DFT results

intermetallic La3Pd4Sn4 [#71] by r2SCAN meta-GGA → theoretical band gap with spin-orbit coupling 0.00 eV